First-principles data

At the r²SCAN level, Ba<sub>2</sub>PbTe<sub>3</sub> (P-3m1) ((0001) biaxial strain, ε<sub>∥</sub> = +2%, ε<sub>⊥</sub> = 0) shows a direction-averaged hole mass m<sub>h</sub> (harmonic mean) of 0.661 mₑ, a ΔE vs. the undeformed cell of 6.868 meV atom⁻¹ and a direction-averaged in-plane stress σ<sub>ip</sub> (positive for tension) of 1.374 GPa.
According to rVV10, C<sub>10</sub>H<sub>6</sub>Br<sub>6</sub>N<sub>2</sub>O<sub>2</sub> (P-1) (remark: doubtful) has a direction-averaged hole mass m<sub>h</sub> (harmonic mean) of 2.359 mₑ.
At the PBEsol level, BaSr<sub>2</sub>CaSn<sub>2</sub>Ti<sub>2</sub>O<sub>12</sub> (R3m) shows a direction-averaged hole mass m<sub>h</sub> (harmonic mean) of 1.162 mₑ.
At the r2SCAN+D3(BJ) level, C<sub>6</sub>H<sub>4</sub>F<sub>8</sub>N<sub>2</sub>O<sub>6</sub> (P-1) (remark: doubtful) shows a direction-averaged hole mass m<sub>h</sub> (harmonic mean) of 6.276 mₑ.
At the GLLB-SC level, chalcopyrite silver aluminium sulfide (I-42d) (shear strain of +3% between the [110] and [001] directions) (remark: doubtful) shows a direction-averaged hole mass m<sub>h</sub> (harmonic mean) of 0.978 mₑ.
At the r2SCAN+D3(BJ) level, In<sub>3</sub>Se<sub>2</sub>S (P3m1) shows a direction-averaged hole mass m<sub>h</sub> (harmonic mean) of 0.260 mₑ.
According to rev-vdW-DF2, ScHSSe (Cmc2<sub>1</sub>) ((010) biaxial strain, ε<sub>∥</sub> = +3%, ε<sub>⊥</sub> = 0) (remark: doubtful) has a direction-averaged hole mass m<sub>h</sub> (harmonic mean) of 0.539 mₑ.
At the mBJ+SOC level, cubic silver tantalate (lattice fixed to that of KTaO<sub>3</sub>) shows a direction-averaged hole mass m<sub>h</sub> (harmonic mean) of 1.917 mₑ.
According to MVS, C<sub>3</sub>H<sub>12</sub>InN (R3m) (remark: doubtful) has a direction-averaged hole mass m<sub>h</sub> (harmonic mean) of 2.417 mₑ.
At the PBEsol+U level, BST50 (P4/mmm) (remark: doubtful) shows a direction-averaged hole mass m<sub>h</sub> (harmonic mean) of 1.111 mₑ.
According to rev-vdW-DF2, CBrN (Imm2) has a direction-averaged hole mass m<sub>h</sub> (harmonic mean) of 1.446 mₑ.
At the SCAN+rVV10 level, Ga<sub>4</sub>AlAsP<sub>4</sub> (Imm2) (shear strain of +6.75% between the [100] and [010] directions) shows a direction-averaged hole mass m<sub>h</sub> (harmonic mean) of 0.223 mₑ.
At the PBEsol level, NiHgC6N6 (Fm-3m) shows a direction-averaged hole mass m<sub>h</sub> (harmonic mean) of 1.108 mₑ, a shear modulus (VRH average) of 5.57 GPa, an isotropic Young's modulus in the Voigt–Reuss–Hill (VRH) scheme of 16.10 GPa, a single-crystal elastic constant C11 of 61.37 GPa and a single-crystal elastic constant C12 of 42.90 GPa.
According to mTASK, CH<sub>6</sub>BF<sub>4</sub>N<sub>3</sub> (R3m) (under 3 GPa) (remark: doubtful) has a direction-averaged hole mass m<sub>h</sub> (harmonic mean) of 4.005 mₑ.
At the vdW-DF-C09 level, MgCdZn4Te6 (Cm) shows a direction-averaged hole mass m<sub>h</sub> (harmonic mean) of 0.256 mₑ.
According to rev-vdW-DF2, nitronium nitrate (nitrogen pentoxide) (P6<sub>3</sub>/mmc) (under 1 GPa) has a direction-averaged hole mass m<sub>h</sub> (harmonic mean) of 2.943 mₑ.
According to r²SCAN, SrGeCl<sub>6</sub> (R-3m) (remark: doubtful) has a direction-averaged hole mass m<sub>h</sub> (harmonic mean) of 2.308 mₑ.
At the PBEsol level, TlBiCl<sub>6</sub> (R-3m) (remark: doubtful) shows a direction-averaged hole mass m<sub>h</sub> (harmonic mean) of 1.869 mₑ.
According to PBEsol, Mg<sub>4</sub>Zn<sub>3</sub>CdSe<sub>8</sub> (C2) (+4.5% [001] uniaxial strain) has a direction-averaged hole mass m<sub>h</sub> (harmonic mean) of 0.408 mₑ, a ΔE vs. the undeformed cell of 7.389 meV atom⁻¹ and a uniaxial stress σ (positive in tension) of 2.112 GPa.
At the rVV10 level, C4H8N2O2Se (P-1) (-3% uniaxial strain along [010]) (remark: doubtful) shows a direction-averaged hole mass m<sub>h</sub> (harmonic mean) of 3.191 mₑ.
According to rMS-RPBEl, lithium tetraselenophosphate (Pmn2<sub>1</sub>) ((010) biaxial strain, ε = -1.6%) (remark: doubtful) has a direction-averaged hole mass m<sub>h</sub> (harmonic mean) of 1.361 mₑ.
At the MS1 level, calcium astatide (P-3m1) ((0001) biaxial strain, ε = +1%) shows a direction-averaged hole mass m<sub>h</sub> (harmonic mean) of 0.641 mₑ.
According to LDA, LaYScAlO6 (R3) (-0.5% uniaxial strain along [11-20]) (remark: doubtful) has a direction-averaged hole mass m<sub>h</sub> (harmonic mean) of 1.800 mₑ.
According to r²SCAN, Cd<sub>2</sub>HfTiO<sub>6</sub> (R3) (-1.5% [0001] uniaxial strain) (remark: doubtful) has a direction-averaged hole mass m<sub>h</sub> (harmonic mean) of 1.444 mₑ.